Simulation summary

r²SCAN+rVV10 predicts that a surface Al atom (bonded to 6 Ru and 4 Al, and to Cl of the adsorbate; level with the adsorbate-free surface's top heavy atom; one of 2 alike) beside reacted SnCl4 (split into Cl2Sn (on Ru) and 2 × Cl (on Al and Ru)) on bare RuAl(110) (coverage 1.00 per nm²) (remark: other products may be lower) has a length of the shortest aluminum–ruthenium bond of 2.51 Å, a distance from Al to its farthest bonded Ru neighbor of 2.66 Å, a lower end of the Al–Al bond-length range of 2.93 Å, a longest Al–Al bond length of 2.99 Å and a bond length between surface Al and adsorbate Cl of 2.40 Å.